DFT results

crystal & space group & theory & result \\
\hline
BiTiNbO6 & P-31c & r²SCAN & field gradient Vzz (Bi) -6.65 ×10²¹ V/m²; field gradient's asymmetry (Bi) 0.00; quadrupole coupling size (Bi) 67.9 MHz; highest NQR line (Bi) 11.3 MHz; field gradient Vzz (Ti) 0.38 ×10²¹ V/m²; field gradient's asymmetry (Ti) 0.00 \\
C5H9FN2O3 & P212121 & r2SCAN+rVV10 & field gradient Vzz (F) 27.9 ×10²¹ V/m²; field gradient's asymmetry (F) 0.04 \\
ordered Rb0.5K0.5HgBr3 & R3 & r2SCAN+rVV10 & field gradient Vzz (Rb) 2.28 ×10²¹ V/m²; field gradient's asymmetry (Rb) 0.00; quadrupole coupling size (Rb) 7.35 MHz; highest NQR line (Rb) 3.67 MHz; field gradient Vzz (K) 0.90 ×10²¹ V/m²; field gradient's asymmetry (K) 0.00 \\
CuAl2Si2O7F2 & Pnma & r2SCAN+U & field gradient Vzz (Cu) -15.1 ×10²¹ V/m²; field gradient's asymmetry (Cu) 0.08; quadrupole coupling size (Cu) 80.1 MHz; highest NQR line (Cu) 40.1 MHz; field gradient Vzz (Al) 0.67 ×10²¹ V/m²; field gradient's asymmetry (Al) 0.56 \\
CsCdVBr6 & C2 & r2SCAN+U+rVV10 & field gradient Vzz (Cs) -6.01 ×10²¹ V/m²; field gradient's asymmetry (Cs) 0.02; quadrupole coupling size (Cs) 0.499 MHz; highest NQR line (Cs) 0.107 MHz; field gradient Vzz (Cd) 1.32 ×10²¹ V/m²; field gradient's asymmetry (Cd) 0.82 \\
Rh3Pt3Sn2 & Pmmm & r²SCAN & field gradient Vzz (Sn) 2.64 ×10²¹ V/m²; field gradient's asymmetry (Sn) 0.93 \\
tetragonal NbRu & - & r²SCAN & field gradient Vzz (Nb) -0.32 ×10²¹ V/m²; field gradient's asymmetry (Nb) 0.00; quadrupole coupling size (Nb) 2.44 MHz; highest NQR line (Nb) 0.407 MHz; field gradient Vzz (Ru) -3.87 ×10²¹ V/m²; field gradient's asymmetry (Ru) 0.00 \\
C11H9BrO4 & P2_1 & r2SCAN+rVV10 & field gradient Vzz (Br) 75.3 ×10²¹ V/m²; field gradient's asymmetry (Br) 0.15; quadrupole coupling size (Br) 562 MHz; highest NQR line (Br) 282 MHz \\
MgZr2Pd2 & P4/mbm & r²SCAN & field gradient Vzz (Mg) 1.08 ×10²¹ V/m²; field gradient's asymmetry (Mg) 0.00; quadrupole coupling size (Mg) 5.19 MHz; highest NQR line (Mg) 1.56 MHz; field gradient Vzz (Zr) -5.41 ×10²¹ V/m²; field gradient's asymmetry (Zr) 0.24 \\
La3Ir2Pd2Ge4 & Immm & r²SCAN & field gradient Vzz (Pd) 18.7 ×10²¹ V/m²; field gradient's asymmetry (Pd) 0.16; quadrupole coupling size (Pd) 298 MHz; highest NQR line (Pd) 89.0 MHz \\
Zr2MnZn & P4/mmm & r²SCAN & field gradient Vzz (Zr) -0.06 ×10²¹ V/m²; field gradient's asymmetry (Zr) 0.00; quadrupole coupling size (Zr) 0.242 MHz; highest NQR line (Zr) 0.073 MHz; field gradient Vzz (Mn) -0.31 ×10²¹ V/m²; field gradient's asymmetry (Mn) 0.00 \\
Sc2Cu2Sb & P4/mbm & r²SCAN & field gradient Vzz (Sc) -4.43 ×10²¹ V/m²; field gradient's asymmetry (Sc) 0.14; quadrupole coupling size (Sc) 23.6 MHz; highest NQR line (Sc) 5.04 MHz; field gradient Vzz (Cu) 3.08 ×10²¹ V/m²; field gradient's asymmetry (Cu) 0.23 \\
LaNiSn2 & Cmcm & r²SCAN & field gradient Vzz (La) 3.99 ×10²¹ V/m²; field gradient's asymmetry (La) 0.78; quadrupole coupling size (La) 19.9 MHz; highest NQR line (La) 3.98 MHz; field gradient Vzz (Ni) -1.06 ×10²¹ V/m²; field gradient's asymmetry (Ni) 0.03 \\
LaAgAl4Ge2 & R-3m & r²SCAN & field gradient Vzz (La) 1.12 ×10²¹ V/m²; field gradient's asymmetry (La) 0.00; quadrupole coupling size (La) 5.56 MHz; highest NQR line (La) 1.19 MHz; field gradient Vzz (Ag) 1.36 ×10²¹ V/m²; field gradient's asymmetry (Ag) 0.00 \\
HfTiTaNb & P4mm & r²SCAN & field gradient Vzz (Hf) -7.12 ×10²¹ V/m²; field gradient's asymmetry (Hf) 0.00; quadrupole coupling size (Hf) 580 MHz; highest NQR line (Hf) 124 MHz; field gradient Vzz (Ti) 0.42 ×10²¹ V/m²; field gradient's asymmetry (Ti) 0.00 \\
C22H36CdN6O10S4 & P-1 & r2SCAN+rVV10 & field gradient Vzz (Cd) 4.45 ×10²¹ V/m²; field gradient's asymmetry (Cd) 0.09 \\
Cs2LiPuAt6 & Fm-3m & r2SCAN+rVV10 & field gradient Vzz (Cs) -0.32 ×10²¹ V/m²; field gradient's asymmetry (Cs) 0.00; quadrupole coupling size (Cs) 0.026 MHz; highest NQR line (Cs) 0.006 MHz; field gradient Vzz (Li) 0.00 ×10²¹ V/m²; field gradient Vzz (At) 28.2 ×10²¹ V/m² \\
Tl2MgMnCl6 & P21/c & r2SCAN+U+rVV10 & field gradient Vzz (Mn) 0.25 ×10²¹ V/m²; field gradient's asymmetry (Mn) 0.29; quadrupole coupling size (Mn) 2.02 MHz; highest NQR line (Mn) 0.597 MHz \\
La2Mg4NiIr & Amm2 & r²SCAN & field gradient Vzz (Ni) 5.11 ×10²¹ V/m²; field gradient's asymmetry (Ni) 0.63; quadrupole coupling size (Ni) 20.0 MHz; highest NQR line (Ni) 10.6 MHz \\
Ru3Al2Sn & P4/mmm & r²SCAN & field gradient Vzz (Al) 0.12 ×10²¹ V/m²; field gradient's asymmetry (Al) 0.00; quadrupole coupling size (Al) 0.436 MHz; highest NQR line (Al) 0.131 MHz; field gradient Vzz (Sn) -1.97 ×10²¹ V/m²; field gradient's asymmetry (Sn) 0.00 \\
Ag2CuCoO4 & P2/m & r2SCAN+U & field gradient Vzz (Cu) 1.71 ×10²¹ V/m²; field gradient's asymmetry (Cu) 0.02; quadrupole coupling size (Cu) 9.11 MHz; highest NQR line (Cu) 4.56 MHz; field gradient Vzz (Co) -1.45 ×10²¹ V/m²; field gradient's asymmetry (Co) 0.33 \\
LaInIrO6 & P-31c & r²SCAN & field gradient Vzz (La) -3.04 ×10²¹ V/m²; field gradient's asymmetry (La) 0.17; quadrupole coupling size (La) 15.1 MHz; highest NQR line (La) 3.23 MHz; field gradient Vzz (In) 6.08 ×10²¹ V/m²; field gradient's asymmetry (In) 0.05 \\
Y2IrAl7Ge4 & P-421m & r²SCAN & field gradient Vzz (Y) -2.21 ×10²¹ V/m²; field gradient's asymmetry (Y) 0.39 \\
SrGa3(BO3)4 & R32 & r²SCAN & field gradient Vzz (Sr) -3.51 ×10²¹ V/m²; field gradient's asymmetry (Sr) 0.00; quadrupole coupling size (Sr) 25.9 MHz; highest NQR line (Sr) 4.31 MHz; field gradient Vzz (Ga) 3.35 ×10²¹ V/m²; field gradient's asymmetry (Ga) 0.18 \\
LaB2C2 & P4/mbm & r²SCAN & field gradient Vzz (La) -6.56 ×10²¹ V/m²; field gradient's asymmetry (La) 0.00; quadrupole coupling size (La) 32.7 MHz; highest NQR line (La) 7.00 MHz; field gradient Vzz (B) 1.56 ×10²¹ V/m²; field gradient's asymmetry (B) 0.22 \\
MoRhPt6 & C2/m & r²SCAN & field gradient Vzz (Mo) 2.03 ×10²¹ V/m²; field gradient's asymmetry (Mo) 0.86; quadrupole coupling size (Mo) 1.08 MHz; highest NQR line (Mo) 0.293 MHz; field gradient Vzz (Rh) 3.26 ×10²¹ V/m²; field gradient's asymmetry (Rh) 0.81 \\
Ba2Zn2Si3 & Cmcm & r²SCAN & field gradient Vzz (Zn) 3.93 ×10²¹ V/m²; field gradient's asymmetry (Zn) 0.38; quadrupole coupling size (Zn) 11.6 MHz; highest NQR line (Zn) 3.39 MHz \\
Zr2Rh2Au & P4/mbm & r²SCAN & field gradient Vzz (Zr) 4.96 ×10²¹ V/m²; field gradient's asymmetry (Zr) 0.19; quadrupole coupling size (Zr) 21.1 MHz; highest NQR line (Zr) 6.29 MHz; field gradient Vzz (Rh) 10.3 ×10²¹ V/m²; field gradient's asymmetry (Rh) 0.68 \\
CsBeP & P4/nmm & r2SCAN+rVV10 & field gradient Vzz (Cs) -1.05 ×10²¹ V/m²; field gradient's asymmetry (Cs) 0.00; quadrupole coupling size (Cs) 0.087 MHz; highest NQR line (Cs) 0.019 MHz; field gradient Vzz (Be) 0.01 ×10²¹ V/m²; field gradient Vzz (P) -2.25 ×10²¹ V/m² \\
RbCuCl3 & C2/c & r2SCAN+U & field gradient Vzz (Rb) 2.68 ×10²¹ V/m²; field gradient's asymmetry (Rb) 0.67; quadrupole coupling size (Rb) 8.65 MHz; highest NQR line (Rb) 4.63 MHz \\
C10H8N2O2 & C2/c & r2SCAN+rVV10 & field gradient Vzz (O) 25.1 ×10²¹ V/m²; field gradient's asymmetry (O) 0.52; quadrupole coupling size (O) 15.6 MHz; highest NQR line (O) 4.45 MHz; field gradient Vzz (N) 3.21 ×10²¹ V/m²; field gradient's asymmetry (N) 0.11 \\
C12H12N2O4S2 & C2/c & r2SCAN+rVV10 & field gradient Vzz (N) -6.42 ×10²¹ V/m²; field gradient's asymmetry (N) 0.57; quadrupole coupling size (N) 3.17 MHz; highest NQR line (N) 2.83 MHz; field gradient Vzz (S) -20.9 ×10²¹ V/m²; field gradient's asymmetry (S) 0.72 \\